Calculated properties

| Compound | Space group | System | Functional | Remark | Result |
|---|---|---|---|---|---|
| YAuAgIn | Imm2 | - | GGA-PBEsol | - | atomic volume 20.3 Å^3/atom |
| F8Ge2V | C2/m | neutral F-site vacancy (v_F) (next to 1 V), 33-atom cell | HSE06+D3(BJ) | doubtful | calculated largest spacing between adjacent energy levels near the Fermi level 1.791 eV |
| Hf2Nb2CN2 | Imm2 | Ta substituting for Nb (5-fold site), 25% Ta | GGA-PBEsol | - | DOS near E_F (about ±0.4 eV) 0.407 states/eV per atom |
| BiCa2S | R-3m | - | DFT-LDA | doubtful: it includes the strain energy of another functional's geometry | formation enthalpy -1.55 eV per atom |